{"compound": "WTiSSe₃", "space_group": "#156", "method": "PBE+D3(BJ)", "cell parameter a [angstrom]": 3.323, "length of lattice vector c [angstrom]": 12.38, "D_calc [g/cm^3]": 7.021, "average nearest-neighbour interatomic distance [angstrom]": 2.498}
{"compound": "tetragonal cesium superoxide", "expt.": "a = 6.293 Å (tetragonal), density = 3.8 g/cm³ (298 K)", "method": "DFT-PBEsol", "cell parameter a [angstrom]": 4.323, "length of lattice vector c [angstrom]": 7.143, "D_calc [g/cm^3]": 4.102, "average nearest-neighbour interatomic distance [angstrom]": 1.860}
{"compound": "NbSiC₂", "space_group": "#156", "system": "under biaxial strain of -0.8% in the (0001) plane", "method": "DFT-PBE", "cell parameter a [angstrom]": 3.196, "length of lattice vector c [angstrom]": 16.62, "D_calc [g/cm^3]": 4.914, "average nearest-neighbour interatomic distance [angstrom]": 1.963, "shortest C nearest-neighbour distance [angstrom]": 1.901, "longest C–X distance (X = first-shell neighbor) [angstrom]": 2.166}
{"compound": "Cs₂KMn₂O₄", "space_group": "#63", "method": "PBE+U", "cell parameter a [angstrom]": 6.450, "b [angstrom]": 11.13, "length of lattice vector c [angstrom]": 11.13}